Ba4ZrTi3O12 (I4mm), Zr(3d) photoemission peak, reference: zirconium, in space group 194 | r2SCAN | VBM-referenced binding energy (BE): 179.34 eV | core-level shift: 0.54 eV | initial-state contribution to the binding energy shift: -1.44 eV | core-level shift due to final-state effects: 1.98 eV
K2ZnGe2O6 (C2221), electrons | HSE06 + spin-orbit coupling | Seebeck coefficient S at T = 300 K and doping concentration 1e+18 cm⁻³: -382 μV/K | Seebeck coefficient S at T = 300 K and doping concentration 1e+19 cm⁻³: -193 μV/K | Seebeck coefficient S at T = 300 K and doping concentration 1e+20 cm⁻³: -57 μV/K